Simulation summary

Compound; Symmetry; Theory; Result
K2Tl2V2O7; P-3m1; DFT-r2SCAN; "splitting between the top two valence bands at the VBM 0.89 eV; minimum interband spacing to the next-higher band over near-edge electron states 0.00 eV; minimum energy spacing between the highest and second-highest valence bands near the band edge 0.79 eV"
Ba₂Br₂CrSe₂; I4/mmm, #139; r2SCAN+rVV10; "splitting between the top two valence bands at the VBM 0.18 eV; minimum interband spacing to the next-higher band over near-edge electron states 0.98 eV; minimum energy spacing between the highest and second-highest valence bands near the band edge 0.00 eV"
Ca2InS2Br3; C2/m; r2SCAN+rVV10; "splitting between the top two valence bands at the VBM 0.24 eV; minimum interband spacing to the next-higher band over near-edge electron states 0.61 eV; minimum energy spacing between the highest and second-highest valence bands near the band edge 0.22 eV; lightest in-plane electron effective mass 0.21 m_0; in-plane electron effective mass anisotropy ratio (max/min) 25.5"
Ruddlesden-Popper Sr2TiO4; I4/mmm; r2SCAN+rVV10; "splitting between the top two valence bands at the VBM 0.22 eV; minimum interband spacing to the next-higher band over near-edge electron states 0.75 eV; minimum energy spacing between the highest and second-highest valence bands near the band edge 0.13 eV; splitting between the spin-up and spin-down conduction band minima 0.00 eV; magnitude of the exchange splitting of the valence band edge 0.00 eV; heavier-carrier mean m* 1.71 m_0"
CrRbS₄Sn; Pm, #6; r2SCAN+rVV10; "splitting between the top two valence bands at the VBM 0.18 eV; minimum interband spacing to the next-higher band over near-edge electron states 0.93 eV; minimum energy spacing between the highest and second-highest valence bands near the band edge 0.05 eV"
GeLi₂O₄Zn; I4̄m2, #119; DFT-r2SCAN; "splitting between the top two valence bands at the VBM 0.51 eV; minimum interband spacing to the next-higher band over near-edge electron states 3.21 eV; minimum energy spacing between the highest and second-highest valence bands near the band edge 0.43 eV"
Ca6Ge2Se3S5; Pm; a calculation of effective masses (r2SCAN on HSE06's structure, without spin-orbit coupling); "splitting between the top two valence bands at the VBM 0.60 eV; minimum interband spacing to the next-higher band over near-edge electron states 0.05 eV; minimum energy spacing between the highest and second-highest valence bands near the band edge 0.23 eV"
YTh2TaO8; P2/c; a calculation of effective masses (r2SCAN on HSE06's structure, without spin-orbit coupling); "splitting between the top two valence bands at the VBM 0.42 eV; minimum interband spacing to the next-higher band over near-edge electron states 0.00 eV; minimum energy spacing between the highest and second-highest valence bands near the band edge 0.28 eV; splitting between the spin-up and spin-down conduction band minima 0.00 eV; magnitude of the exchange splitting of the valence band edge 0.00 eV"
CsSn2Br5; I4/mcm; r2SCAN+rVV10; "splitting between the top two valence bands at the VBM 0.27 eV; minimum interband spacing to the next-higher band over near-edge electron states 0.45 eV; minimum energy spacing between the highest and second-highest valence bands near the band edge 0.00 eV"
As₃CuLi₄Mn₂; P6₃/mmc, #194; DFT-r2SCAN; "splitting between the top two valence bands at the VBM 0.00 eV; minimum interband spacing to the next-higher band over near-edge electron states 0.00 eV; minimum energy spacing between the highest and second-highest valence bands near the band edge 0.00 eV; splitting between the spin-up and spin-down conduction band minima 0.00 eV; magnitude of the exchange splitting of the valence band edge 0.00 eV"
AsBrGa₂Se; Pmn2₁, #31; DFT-r2SCAN; "splitting between the top two valence bands at the VBM 0.43 eV; minimum interband spacing to the next-higher band over near-edge electron states 0.63 eV; minimum energy spacing between the highest and second-highest valence bands near the band edge 0.16 eV; r2SCAN-calculated average conduction-band effective mass parallel to the layers 0.18 m_0"
russellite Bi₂O₆W; -; DFT-r2SCAN; "splitting between the top two valence bands at the VBM 0.16 eV; minimum interband spacing to the next-higher band over near-edge electron states 0.01 eV; minimum energy spacing between the highest and second-highest valence bands near the band edge 0.00 eV; splitting between the spin-up and spin-down conduction band minima 0.00 eV; magnitude of the exchange splitting of the valence band edge 0.00 eV"
TaNbO4Br2; P21/m; r2SCAN+rVV10; "splitting between the top two valence bands at the VBM 0.36 eV; minimum interband spacing to the next-higher band over near-edge electron states 0.20 eV; minimum energy spacing between the highest and second-highest valence bands near the band edge 0.05 eV; mean in-plane effective mass of electrons me* 0.36 m_0"
ClSSc; Pmmn, #59; r2SCAN+rVV10; "splitting between the top two valence bands at the VBM 0.19 eV; minimum interband spacing to the next-higher band over near-edge electron states 0.00 eV; minimum energy spacing between the highest and second-highest valence bands near the band edge 0.14 eV; lightest in-plane electron effective mass 1.22 m_0; in-plane electron effective mass anisotropy ratio (max/min) 1.3"
cadmium dolomite (C₂CdMgO₆); -; DFT-r2SCAN; "splitting between the top two valence bands at the VBM 0.43 eV; minimum interband spacing to the next-higher band over near-edge electron states 1.19 eV; minimum energy spacing between the highest and second-highest valence bands near the band edge 0.02 eV"
Tl4V2O7; R-3m; r2SCAN+rVV10; "splitting between the top two valence bands at the VBM 0.18 eV; minimum interband spacing to the next-higher band over near-edge electron states 0.00 eV; minimum energy spacing between the highest and second-highest valence bands near the band edge 0.08 eV; splitting between the spin-up and spin-down conduction band minima 0.00 eV; magnitude of the exchange splitting of the valence band edge 0.00 eV; average in-plane mh* 0.57 m_0"
I₃P₈Y; P1̄, #2; r2SCAN+rVV10; "splitting between the top two valence bands at the VBM 0.74 eV; minimum interband spacing to the next-higher band over near-edge electron states 0.49 eV; minimum energy spacing between the highest and second-highest valence bands near the band edge 0.62 eV; splitting between the spin-up and spin-down conduction band minima 0.00 eV; magnitude of the exchange splitting of the valence band edge 0.00 eV; heavier-carrier mean m* 0.23 m_0"
NaPbSeBr; P4/nmm; DFT-r2SCAN; "splitting between the top two valence bands at the VBM 0.49 eV; minimum interband spacing to the next-higher band over near-edge electron states 0.00 eV; minimum energy spacing between the highest and second-highest valence bands near the band edge 0.11 eV; average effective mass of the heavier carrier (r2SCAN) 0.23 m_0"
CuHfNaS₂Se; Cmcm, #63; DFT-r2SCAN; "splitting between the top two valence bands at the VBM 0.40 eV; minimum interband spacing to the next-higher band over near-edge electron states 0.00 eV; minimum energy spacing between the highest and second-highest valence bands near the band edge 0.27 eV; splitting between the spin-up and spin-down conduction band minima 0.00 eV; magnitude of the exchange splitting of the valence band edge 0.00 eV; heavier-carrier mean m* 0.69 m_0"